Simulation summary

Compound  Space group  Theory  Result  lab value
double perovskite ReMnCa2O6  -  PBE+U  net magnetic moment 0.40 μB/atom  -
MgZnO2  R-3m  r²SCAN+D4  theoretical band gap 3.09 eV  Mg0.5Zn0.5O (alloy): band gap = 4.5 eV (film)